Calculated properties

the gas-phase reaction Sr(tfac)2 → Sr(tfac) + tfac, tfac: trifluoroacetylacetonato; PBE0-D3(BJ); Sr-O internuclear distance to the outgoing ligand in the undissociated reactant 2.382 Å; summed Wiberg-Mayer bond order to the departing ligand 0.27; net Bader charge on the leaving group in the reactant -0.86 e; vertical electronic dissociation energy (unrelaxed fragments) 553 kJ mol⁻¹